First-principles data

According to r²SCAN+rVV10, the etch step (*O)Si(CH3)3 + HCl(g) + H2O(g) → (*O)SiCl(CH3)2 + CH4(g) + H2O(g) (HCl replacing CH3, with H2O as the proton's relay) on (101) surface of α-cristobalite SiO2 bearing 2.4 trimethylsiloxy and 2.4 OH groups per nm² (1.63 nm² supercell) (remark: not checked against measurements) has a combined adsorption energy of the two reactant molecules before reaction (negative = exothermic) of -1.26 eV, a ΔE (separated reactants → separated products) of -1.28 eV, a reaction energy from the separated reactants to the adsorbed products, before desorption of -1.82 eV and an energy required to desorb both product molecules into the gas phase of 0.54 eV. According to HSE06-D3(BJ)//r²SCAN+rVV10 with a ωB97M-V cluster correction, the etch step (*O)(*Si)(*SiH)SiF + HF(g) + H2O(g) → (*Si)(*SiH)SiF2···*OH + H2O(g) (HF adding across the Si-O back bond, with H2O as the proton's relay; O inserted in one of its back bonds) on Si(100)-(2×1):H with one H per dimer atom (cell area 1.18 nm²) (remark: not checked against measurements) has a combined adsorption energy E_ads of both molecules in the pre-reaction complex (negative if favourable) of -0.83 eV, a ΔE_rxn with reactants and products at infinite separation of 0.46 eV and a reaction energy from separated reactants to adsorbed products of -0.25 eV.